Simulation summary

According to ωB97M-V/SMD//B3LYP-D4, the first intermediate in the aqueous cleavage of the B-O bond of B(OH)2-OSi(OH)3 (a cluster model of borosilicate glass) by HCl (3 further explicit waters, etchant at 1 mol/L, its parts already together, associative path; at this point: adduct) has a Wiberg bond index of the B–O bond to the leaving group of 0.82, an IAO atomic charge at the B centre of 0.76 e, an IAO partial charge of the leaving oxygen atom of -0.89 e and a Wiberg bond order of the new B–Cl bond of 0.75.